o-HfO2 (Pca2_1), substitutional Gd on the Hf site, in the growth that favours it most by r2SCAN with HSE06 band edges => E_f(q = +1, EF = E_VBM) 1.71 eV, E_f(q = 0, EF = E_VBM) 1.97 eV, E_f(q = -1, EF = E_VBM) 2.82 eV
scheelite LuNbO4, substitutional W on the Nb site, in the growth that favours it most by r2SCAN with HSE06 band edges (remark: further charges may be stable) => E_f(q = +1, EF = E_VBM) -3.51 eV, E_f(q = 0, EF = E_VBM) 0.57 eV
Ca6GaN5 (P6_3/mcm), substitutional Fe on the Ga site, in the growth that favours it most by r2SCAN with HSE06 band edges (remark: further charges may be stable) => E_f(q = +3, EF = E_VBM) -1.42 eV
Ba3SiO5 (I4/mcm), substitutional La on the Ba site, site 8h at 0.18 0.68 0, in the growth that favours it most by r2SCAN with HSE06 band edges (remark: further charges may be stable) => E_f(q = +1, EF = E_VBM) -2.75 eV
La2Pd2O5 (P4_2/m), substitutional Mn on the Pd site, in the growth that favours it most by r2SCAN with HSE06 band edges => E_f(q = +2, EF = E_VBM) -0.18 eV, E_f(q = +1, EF = E_VBM) -0.42 eV
zircon-type ZrSiO4, Zr-on-Si antisite defect, in the growth that favours it most by r2SCAN with HSE06 band edges => E_f(q = +4, EF = E_VBM) 0.68 eV, E_f(q = +3, EF = E_VBM) 0.53 eV
ordered W0.5Mo0.5O3 (Amm2), substitutional Nb on the Mo site, in the growth that favours it most by r2SCAN with HSE06 band edges => E_f(q = +2, EF = E_VBM) -0.54 eV, E_f(q = -1, EF = E_VBM) 2.66 eV
CaB4S7 (Pmn21), interstitial B, in the growth that favours it most by r2SCAN with HSE06 band edges (remark: further charges may be stable) => E_f(q = -3, EF = E_VBM) 11.73 eV
Sr2GaTaO6 (I4/m), substitutional Cr on the Ta site, in the growth that favours it most by r2SCAN with HSE06 band edges => E_f(q = +1, EF = E_VBM) -0.30 eV, E_f(q = 0, EF = E_VBM) 1.19 eV
Ag2HgSnTe2S2 (C2), Gd on Hg's site, in the growth that favours it most by r2SCAN+rVV10 with HSE06 band edges => E_f(q = +1, EF = E_VBM) 1.29 eV, E_f(q = 0, EF = E_VBM) 1.94 eV, E_f(q = -1, EF = E_VBM) 3.10 eV
Ruddlesden-Popper Ca3Ti2O7, substitutional Nb on the Ti site, in the growth that favours it most by r2SCAN with HSE06 band edges (remark: further charges may be stable) => E_f(q = +1, EF = E_VBM) -3.65 eV
Nb9O21(PO4) (I-4), Mo on Nb's site, site 8g at 0.11 0.22 -0.01, in the growth that favours it most by r2SCAN with HSE06 band edges (remark: further charges may be stable; By its imaginary polar vibration the perfect crystal would distort at 0 K, and these numbers are for the undistorted form) => E_f(q = +1, EF = E_VBM) -2.67 eV, E_f(q = 0, EF = E_VBM) 0.15 eV